## SrPtBr<sub>6</sub> in R-3m, No. 166
r2SCAN+rVV10, averaged at 300 K results
mean hole effective mass m<sub>h</sub>*: 1.99 m₀

## Lu2In4O9 in P-3c1
r2SCAN, averaged at 300 K results
mean hole effective mass m<sub>h</sub>*: 6.97 m₀

## CaNH (calcium imide) in R3m, No. 160
r2SCAN+rVV10, averaged at 300 K results
mean hole effective mass m<sub>h</sub>*: 0.82 m₀

## MnSbO<sub>4</sub> in Cmmm, No. 65
r2SCAN+rVV10, averaged at 300 K results
mean hole effective mass m<sub>h</sub>*: 4.05 m₀

## LiCrTe2 in P-3m1
r2SCAN+rVV10, averaged at 300 K results
mean hole effective mass m<sub>h</sub>*: 0.58 m₀

## LaCuOSe (lanthanum copper oxyselenide) in P4/nmm, No. 129
r2SCAN, averaged at 300 K results
mean hole effective mass m<sub>h</sub>*: 0.872 m₀
experimental value: LaCuOSe (P4/nmm): hole mass 1.6 m_e (1.7e+21 carriers per cm³, 298 K, Mg-doped, degenerate p-type, epitaxial film, free-carrier absorption)

## Sr3Sc2O5I2 in Cmcm
r2SCAN+rVV10, averaged at 300 K results
mean hole effective mass m<sub>h</sub>*: 1.22 m₀

## CaSi2H4I2 in C2/m
r2SCAN, averaged at 300 K results
mean hole effective mass m<sub>h</sub>*: 0.54 m₀

## Sn4OSe3 in Pmn21
r2SCAN+rVV10, averaged at 300 K results
mean hole effective mass m<sub>h</sub>*: 0.17 m₀

## LiCa2Zn2P3 in P63/mmc
a calculation of effective masses (r2SCAN on HSE06's structure, without spin-orbit coupling) results
mean hole effective mass m<sub>h</sub>*: 0.48 m₀
electron density-of-states effective mass: 0.55 m₀
smallest principal value of the conduction-band effective mass tensor: 0.15 m₀
heaviest principal electron mass: 7.41 m₀
energy separation to the next conduction band at the CBM: 0.03 eV
DOS effective mass m<sub>d</sub>* for holes: 0.77 m₀

## V<sub>3</sub>OBr<sub>6</sub> in C2/m, No. 12
r2SCAN+rVV10, averaged at 300 K results
mean hole effective mass m<sub>h</sub>*: 5.97 m₀

## NbS<sub>2</sub>ICl in Cm, No. 8
r2SCAN+rVV10, averaged at 300 K results
mean hole effective mass m<sub>h</sub>*: 2.05 m₀

## Zn<sub>2</sub>SeBr<sub>2</sub> in P-4m2, No. 115
a calculation of effective masses (r2SCAN on HSE06+D3's structure, without spin-orbit coupling) results
mean hole effective mass m<sub>h</sub>*: 0.99 m₀
electron density-of-states effective mass: 0.24 m₀
smallest principal value of the conduction-band effective mass tensor: 0.23 m₀
heaviest principal electron mass: 0.30 m₀
energy separation to the next conduction band at the CBM: 1.16 eV
DOS effective mass m<sub>d</sub>* for holes: 3.67 m₀

## Hg<sub>2</sub>UO<sub>4</sub> in P2/m, No. 10
r2SCAN+rVV10, averaged at 300 K results
mean hole effective mass m<sub>h</sub>*: 2.13 m₀

## LiAl<sub>2</sub>SbSe<sub>2</sub> in I-4m2, No. 119
r2SCAN+rVV10, averaged at 300 K results
mean hole effective mass m<sub>h</sub>*: 0.522 m₀

## Tl<sub>2</sub>WO<sub>4</sub> (thallium tungstate) in P-3m1, No. 164
a calculation of effective masses (r2SCAN on HSE06's structure, without spin-orbit coupling) results
mean hole effective mass m<sub>h</sub>*: 2.49 m₀
electron density-of-states effective mass: 3.56 m₀
smallest principal value of the conduction-band effective mass tensor: 1.01 m₀
heaviest principal electron mass: 1.45 m₀
energy separation to the next conduction band at the CBM: 0.39 eV
DOS effective mass m<sub>d</sub>* for holes: 6.93 m₀

## KCuAl<sub>2</sub>Te<sub>4</sub> in Ama2, No. 40
r2SCAN+rVV10, averaged at 300 K results
mean hole effective mass m<sub>h</sub>*: 0.48 m₀

## CaGeSiO5 in C2/c
a calculation of effective masses (r2SCAN on HSE06's structure, without spin-orbit coupling) results
mean hole effective mass m<sub>h</sub>*: 3.10 m₀
electron density-of-states effective mass: 0.47 m₀
smallest principal value of the conduction-band effective mass tensor: 0.43 m₀
heaviest principal electron mass: 0.54 m₀
energy separation to the next conduction band at the CBM: 2.57 eV
DOS effective mass m<sub>d</sub>* for holes: 8.06 m₀

## Cd<sub>3</sub>(BO<sub>3</sub>)<sub>2</sub> (cadmium orthoborate) in Pnnm, No. 58
r2SCAN, averaged at 300 K results
mean hole effective mass m<sub>h</sub>*: 1.52 m₀

## SbBr<sub>2</sub>Cl in Cc, No. 9
PBE+D3, averaged at 300 K results
mean hole effective mass m<sub>h</sub>*: 0.51 m₀

## Sr<sub>4</sub>Bi<sub>2</sub>O in I4/mmm, No. 139
r2SCAN+rVV10, averaged at 300 K results
mean hole effective mass m<sub>h</sub>*: 0.41 m₀

## cubic potassium hexabromopalladate(IV)
a calculation of effective masses (r2SCAN on HSE06+D3's structure, without spin-orbit coupling) results
mean hole effective mass m<sub>h</sub>*: 1.28 m₀
electron density-of-states effective mass: 0.83 m₀
smallest principal value of the conduction-band effective mass tensor: 0.42 m₀
heaviest principal electron mass: 0.42 m₀
energy separation to the next conduction band at the CBM: 1.33 eV
DOS effective mass m<sub>d</sub>* for holes: 5.26 m₀

## Ge<sub>4</sub>Te<sub>3</sub>Se in R3m, No. 160
r2SCAN+rVV10, averaged at 300 K results
mean hole effective mass m<sub>h</sub>*: 0.20 m₀

## CdSnTeO<sub>6</sub> in P312, No. 149
a calculation of effective masses (r2SCAN on HSE06's structure, without spin-orbit coupling) results
mean hole effective mass m<sub>h</sub>*: 4.33 m₀
electron density-of-states effective mass: 0.27 m₀
smallest principal value of the conduction-band effective mass tensor: 0.27 m₀
heaviest principal electron mass: 0.31 m₀
energy separation to the next conduction band at the CBM: 4.38 eV
DOS effective mass m<sub>d</sub>* for holes: 8.06 m₀